Simulation summary

compound	symmetry	system	functional	remark	computed E_gap [eV]
O12 Re1 U3	Im-3m	+2.25% biaxial strain in the (110) plane, other dimensions held	HSE06	doubtful	0.2
Cd2 Se5 Zn3	I-4m2	-	r2SCAN	-	1.4
C11b Cr2Al	I4/mmm	-1% uniaxial strain along [100]	HSE12	-	0.0
Ba2 Hf1 O6 Ta1	P4/mmm	-	MS-PBEl	-	0.0
Ca1 Co1 F5	C2/m	-3% biaxial strain in the (001) plane	PBEsol0	-	5.1
Fe1 Ir1 Si2 Y1	I-4m2	-2% biaxial strain in the (001) plane	HISS+SOC	-	0.0
Ag3 F7 Mn1	Cm	-	PBEsol	-	1.1
Bi1 Lu1 O4	I41/a	-	PBEsol	-	0.6
CrNi3Te4	R3m	spins parallel	HISS	-	0.0
Al1 Ga1 In2 Se4	I-4	-	B1WC	-	2.1
C5H5FAtN	P21/m	-	r²SCAN+D4	-	2.0
Na2 Se4 Si1 Zn1	I-4	at 6 GPa	CAM-B3LYP	-	5.9
Ir2 S1 Se1 Sn2	Pc	+1.2% biaxial strain in the (010) plane	HSE06	-	1.0
Ga1 O1 Sc3	Pm-3m	-	PBEsol	-	0.0
wurtzite-stannite MgCu2SiSe4	-	-	HSE06	-	2.2
TaRh2B4	Immm	-	HSE12	-	0.0